At the HSE06 level, Ta on the Al site (Ta$_\text{Al}$) in wurtzite AlN [No. 186] (charge 0, spin 1, about C3v symmetry, nucleus: Ta with 5 N at 2.04 to 2.65 Å, part of the defect and with the most spin) shows a Voronoi atomic spin population ρ of 1.296 electrons, a s-orbital spin population in the atom's PAW sphere of 0.181 electrons, a p-orbital spin population in the atom's PAW sphere of -0.001 electrons, an integrated d spin density inside the atomic PAW sphere of 1.185 electrons and a f-projected spin magnetization within the atom's PAW sphere of 0.002 electrons. At the PBEsol on HSE06 geometries level, a pair made of an Au substitutional and a Se substitutional (Au$_\text{Si}$–Se$_\text{Si}$) in diamond cubic Si (charge +2, spin 1/2, about Cs symmetry, nucleus: Si with 4 Si at 2.34 to 2.37 Å, 6.08 Å from the atom with the most spin, mean of 2 alike) shows a Voronoi atomic spin population ρ of 0.033 electrons. At the DD-PBE0 on HSE06 geometries level, a pair made of Ca on the Hf site and Nb on the Hf site (Ca$_\text{Hf}$–Nb$_\text{Hf}$) in monoclinic HfO$_{2}$ (charge -2, spin 1/2, about C1 symmetry, nucleus: Hf with 7 O at 2.06 to 2.26 Å, 3.44 Å from the atom with the most spin) shows a Voronoi atomic spin population ρ of 0.004 electrons. At the HSE06 level, Ag on Si's site in beta-Si3N4 [P63/m] (charge 0, spin 3/2, about Cs symmetry, nucleus: Ag with 4 N at 1.97 to 2.05 Å, part of the defect, 1.97 Å from the atom with the most spin) shows a Voronoi atomic spin population ρ of 0.721 electrons, a s-orbital spin population in the atom's PAW sphere of -0.012 electrons, a p-orbital spin population in the atom's PAW sphere of 0.033 electrons, an integrated d spin density inside the atomic PAW sphere of 0.658 electrons and a f-projected spin magnetization within the atom's PAW sphere of 0.004 electrons. According to r2SCAN on HSE06 geometries, W on Hf's site next to a vacancy of Zr in HfZrO4 [Pc] (polar orthorhombic phase, Hf and Zr in alternate (001) planes, charge -1, spin 1/2, about C1 symmetry, nucleus: Zr with 7 O at 2.04 to 2.31 Å, 3.22 Å from the atom with the most spin) (remark: this charge is never the stable one) has a Voronoi atomic spin population ρ of -0.003 electrons. According to HSE06, a pair made of a vacancy on the O sublattice and a H interstitial defect (V$_\text{O}$–H$_\text{i}$) in hexagonal La$_{2}$O$_{3}$ (charge -3, spin 1, on the O site with 4 La at a mean 2.39 Å, about C3v symmetry, nucleus: La with 7 O at 2.37 to 2.79 Å, 3.87 Å from the atom with the most spin, mean of 3 alike) (remark: not fully relaxed) has a Voronoi atomic spin population ρ of 0.041 electrons, a p-orbital spin population in the atom's PAW sphere of 0.002 electrons, an integrated d spin density inside the atomic PAW sphere of 0.017 electrons and a f-projected spin magnetization within the atom's PAW sphere of 0.004 electrons. At the DD-PBE0 on HSE06 geometries level, a pair made of Se on the As site and a H interstitial defect (Se$_\text{As}$–H$_\text{i}$) in cubic GaAs (charge +1, spin 1/2, about C3v symmetry, nucleus: Ga with 4 As at 2.44 to 2.45 Å, 6.82 Å from the atom with the most spin, mean of 3 alike) (remark: this charge is never the stable one) shows a Voronoi atomic spin population ρ of 0.013 electrons. At the HSE06 level, Ag on the Si site (Ag$_\text{Si}$) in 4H-SiC (4H polytype, charge -1, spin 1, on the hexagonal site of Si, about C3v symmetry, nucleus: Si with 4 C at 1.81 to 1.90 Å, 3.31 Å from the atom with the most spin, mean of 3 alike) shows a Voronoi atomic spin population ρ of 0.006 electrons, a s-orbital spin population in the atom's PAW sphere of 0.001 electrons, a p-orbital spin population in the atom's PAW sphere of 0.002 electrons and an integrated d spin density inside the atomic PAW sphere of 0.001 electrons. At the HSE06 level, a pair made of F on the O site and Y on the Zr site (F$_\text{O}$–Y$_\text{Zr}$) in ZrSiO$_{4}$ [No. 141] (charge +1, spin 1/2, about C1 symmetry, nucleus: Si with 4 O at 1.60 to 1.67 Å, 1.67 Å from the atom with the most spin) shows a Voronoi atomic spin population ρ of -0.009 electrons, a s-orbital spin population in the atom's PAW sphere of -0.003 electrons, a p-orbital spin population in the atom's PAW sphere of -0.007 electrons and an integrated d spin density inside the atomic PAW sphere of -0.002 electrons. According to r2SCAN on HSE06 geometries, vanadium (V, which isn't a vacancy) on Sn's site in rutile SnO2 [P42/mnm] (charge 0, spin 1/2, about D2h symmetry, nucleus: Sn with 6 O at 2.05 to 2.10 Å, 3.69 Å from the atom with the most spin, mean of 4 alike) has a Voronoi atomic spin population ρ of 0.000 electrons. At the r2SCAN on HSE06 geometries level, Cr on the Si site (Cr$_\text{Si}$) in sinoite (Si$_{2}$N$_{2}$O) (charge +1, spin 1/2, about C1 symmetry, nucleus: Si with 1 O at 1.61 Å and 3 N at 1.71 to 1.76 Å, 3.07 Å from the atom with the most spin) shows a Voronoi atomic spin population ρ of 0.004 electrons. At the r2SCAN on HSE06 geometries level, Mn on the Si site (Mn$_\text{Si}$) in zinc-blende Si$_{0.5}$Ge$_{0.5}$ (an ordered alloy, charge -2, spin 5/2, about Td symmetry, nucleus: Mn with 4 Ge at 2.46 Å, part of the defect and with the most spin) (remark: a mean over unlike nuclei or directions) shows a Voronoi atomic spin population ρ of 4.469 electrons. According to HSE06, a pair made of B on the Mg site and Ti on the Mg site (B$_\text{Mg}$–Ti$_\text{Mg}$) in rock-salt MgO (charge +2, spin 1/2, about C1 symmetry, nucleus: Ti with 6 O at 1.97 to 2.15 Å, part of the defect and with the most spin) has a Voronoi atomic spin population ρ of 0.890 electrons, a s-orbital spin population in the atom's PAW sphere of 0.006 electrons, a p-orbital spin population in the atom's PAW sphere of 0.007 electrons and an integrated d spin density inside the atomic PAW sphere of 0.862 electrons. According to HSE06, Te on the O site (Te$_\text{O}$) in monoclinic ZrO$_{2}$ [No. 14] (charge +1, spin 1/2, on the O site with 3 Zr at a mean 2.09 Å, about C1 symmetry, nucleus: Te with 2 O at 2.40 to 2.64 Å and 4 Zr at 2.60 to 2.96 Å, part of the defect and with the most spin) (remark: this charge is never the stable one) has a Voronoi atomic spin population ρ of 0.452 electrons, a s-orbital spin population in the atom's PAW sphere of 0.013 electrons, a p-orbital spin population in the atom's PAW sphere of 0.409 electrons and an integrated d spin density inside the atomic PAW sphere of 0.020 electrons. According to PBEsol on HSE06 geometries, a pair made of N on the O site and a vacancy on the In sublattice (N$_\text{O}$–V$_\text{In}$) in cubic In$_{2}$O$_{3}$ (charge +1, spin 1/2, on the In site with 6 O at a mean 2.19 Å, about C1 symmetry, nucleus: In with 5 O at 2.08 to 2.22 Å, 3.43 Å from the atom with the most spin) (remark: this charge is never the stable one) has a Voronoi atomic spin population ρ of 0.005 electrons. At the r2SCAN on HSE06 geometries level, a pair made of C on the Si site and a Li interstitial defect (C$_\text{Si}$–Li$_\text{i}$) in alpha-quartz SiO$_{2}$ (charge 0, spin 1/2, about C1 symmetry, nucleus: Si with 4 O at 1.60 to 1.66 Å, 2.69 Å from the atom with the most spin) shows a Voronoi atomic spin population ρ of 0.003 electrons. At the r2SCAN on HSE06 geometries level, a pair made of a Be substitutional and a N substitutional (Be$_\text{C}$–N$_\text{C}$) in cubic diamond (C) (charge +1, spin 1, about C3v symmetry, nucleus: C with 4 C at 1.49 to 1.55 Å, 1.49 Å from the atom with the most spin, mean of 3 alike) shows a Voronoi atomic spin population ρ of 0.007 electrons. At the r2SCAN on HSE06 geometries level, a pair made of As on the N site and Fe on the Ga site (As$_\text{N}$–Fe$_\text{Ga}$) in wurtzite GaN [No. 186] (charge +1, spin 2, about C3v symmetry, nucleus: N with 1 Fe at 1.91 Å and 3 Ga at 1.95 to 1.98 Å, 1.91 Å from the atom with the most spin, mean of 3 alike) (remark: may be spin-contaminated) shows a Voronoi atomic spin population ρ of 0.152 electrons. According to r2SCAN on HSE06 geometries, a pair made of Cl on the O site and Si on the Al site (Cl$_\text{O}$–Si$_\text{Al}$) in corundum (Al$_{2}$O$_{3}$) (charge -1, spin 1/2, about C1 symmetry, nucleus: Cl with 3 Al at 2.13 to 2.22 Å, part of the defect, 2.71 Å from the atom with the most spin) has a Voronoi atomic spin population ρ of 0.073 electrons. At the HSE06 level, Cu on the Y site (Cu$_\text{Y}$) in cubic Y$_{2}$O$_{3}$ [No. 206] (charge -1, spin 1/2, on the Y site with 6 O at a mean 2.28 Å, about C1 symmetry, nucleus: Y with 6 O at 2.24 to 2.32 Å, 3.29 Å from the atom with the most spin) shows a Voronoi atomic spin population ρ of -0.001 electrons and an integrated d spin density inside the atomic PAW sphere of -0.002 electrons. According to DD-PBE0 on HSE06 geometries, a pair made of N on the O site and N on the O site (N$_\text{O}$–N$_\text{O}$) in HfSiO$_{4}$ [No. 141] (charge -1, spin 1/2, about C1 symmetry, nucleus: Hf with 7 O at 2.11 to 2.29 Å and 1 N at 2.14 Å, 2.14 Å from the atom with the most spin) (remark: this charge is never the stable one) has a Voronoi atomic spin population ρ of 0.001 electrons. According to r2SCAN on HSE06 geometries, Cd on Ge's site in diamond-cubic Ge [Fd-3m] (at the measured lattice, charge 0, spin 1, about C3v symmetry, nucleus: Ge with 4 Ge at 2.41 to 2.45 Å, 2.41 Å from the atom with the most spin, mean of 3 alike) (remark: probably depends on the cell's size; sensitive to the k-mesh) has a Voronoi atomic spin population ρ of 0.009 electrons. According to DD-PBE0 on HSE06 geometries, Sn on the P site (Sn$_\text{P}$) in 3C-GaP (charge 0, spin 1/2, about C1 symmetry, nucleus: Ga with 3 P at 2.33 to 2.34 Å and 1 Sn at 2.66 Å, 2.66 Å from the atom with the most spin) has a Voronoi atomic spin population ρ of 0.173 electrons.